Simulation summary

Task: estimate the SCAN result for SrZn2Ag3 [P6/mmm, hexagonal] (remark: doubtful: it includes the strain energy of another functional's geometry).
Answer: formation energy from the elements -0.22 eV atom⁻¹

Q: What does PBEsol give for NiGaSn [F-43m, cubic]?
A: The elastic stiffness coefficient c44 is 42.98 GPa, the orientationally averaged unscreened plasma frequency is 7.190 eV, the bulk resistivity × MFP, directional mean is 9.844 10⁻¹⁶ Ω m², the Hill-averaged Poisson ratio is 0.319, the longitudinal sound velocity v_l (polycrystalline) is 4.494 km/s and the polycrystalline transverse sound velocity is 2.317 km/s.

Task: estimate the r2SCAN result for YAu2Al2 [I4/mmm].
Answer: ρλ product along [001] 13.53 10⁻¹⁶ Ω m²

Q: What does r2SCAN give for Mg2PtSi [P63/mmc, hexagonal]?
A: The calculated density is 6.697 g/cm^3, the nearest-neighbor distance averaged over all atoms is 2.641 Å, the lattice constant a is 4.275 Å, the c-axis lattice parameter is 8.517 Å and the average Si-site bond length (3 nearest neighbors) is 2.468 Å.
In experiments on Mg2PtSi (P63/mmc), a = 4.254, c = 8.542 Å (ordered Na3As type).